Computed values

compound  symmetry  case  method  remark  isotropic ¹⁷O hyperfine coupling a [MHz]  axial ¹⁷O hyperfine coupling b (A∥ = a + 2b) [MHz]  quadrupole coupling eQVzz/h of ¹⁷O [MHz]  field-gradient asymmetry η  net spin on the atom (in its Voronoi cell) [electrons]  net s spin on the atom (in its PAW sphere) [electrons]
monoclinic HfO2  P21/c  N on O's site next to Ti on Hf's site, charge 0, spin 1/2, on the O site with 3 Hf at a mean 2.08 Å, about C1 symmetry, nucleus: O with 1 Ti at 1.87 Å and 2 Hf at 2.12 to 2.19 Å, 2.65 Å from the atom with the most spin  DFT-HSE06  this charge is never the stable one  -13.7  -9.54  -1.51  0.44  0.057  0.002
α-Al₂O₃  R-3c, no. 167  complex formed by a Ge-on-Al substitution and a La-on-Al substitution, charge 0, spin 1/2, about C1 symmetry, nucleus: O with 3 Al at 1.84 to 1.96 Å and 1 Ge at 1.94 Å, 1.94 Å from the atom with the most spin  DFT-HSE06  this charge is never the stable one  -141  -23.3  2.48  0.81  0.138  0.016